PtS-type PtO / r2SCAN meta-GGA / solar absorptance αs (opaque): 66 % / luminous transmittance of a 10 nm thick film: 49 % / width of the hyperbolic region: 0.00 eV / average interband dielectric loss factor ε″ over the 800–2500 nm band: 3.2
Yb4Mg4Fe3H22 (P-43m) / r2SCAN meta-GGA / solar absorptance αs (opaque): 83 % / luminous transmittance of a 10 nm thick film: 81 % / average interband dielectric loss factor ε″ over the 800–2500 nm band: 4.2
Ta2PdSe2S4 (C2/m) / r²SCAN+rVV10 / solar absorptance αs (opaque): 65 % / luminous transmittance of a 10 nm thick film: 43 % / width of the hyperbolic region: 0.00 eV / average interband dielectric loss factor ε″ over the 800–2500 nm band: 6.6
FrZnBi (#187) / r²SCAN+rVV10 / solar absorptance αs (opaque): 65 % / luminous transmittance of a 10 nm thick film: 35 % / width of the hyperbolic region: 0.00 eV / average interband dielectric loss factor ε″ over the 800–2500 nm band: 5.4
Hg2SeS (I-42d) / r²SCAN+rVV10 / solar absorptance αs (opaque): 71 % / luminous transmittance of a 10 nm thick film: 52 % / width of the hyperbolic region: 0.00 eV / average interband dielectric loss factor ε″ over the 800–2500 nm band: 4.0
ThCuAsO (#129) / r2SCAN meta-GGA / solar absorptance αs (opaque): 61 % / luminous transmittance of a 10 nm thick film: 27 % / width of the hyperbolic region: 0.00 eV / average interband dielectric loss factor ε″ over the 800–2500 nm band: 3.5
Ba3YbRu2O9 (P63/mmc) / r2SCAN meta-GGA / solar absorptance αs (opaque): 79 % / luminous transmittance of a 10 nm thick film: 77 % / width of the hyperbolic region: 0.00 eV / average interband dielectric loss factor ε″ over the 800–2500 nm band: 2.7
CaAl₂Ge₂ (#164) / r2SCAN meta-GGA / solar absorptance αs (opaque): 57 % / luminous transmittance of a 10 nm thick film: 25 % / width of the hyperbolic region: 0.00 eV / average interband dielectric loss factor ε″ over the 800–2500 nm band: 0.58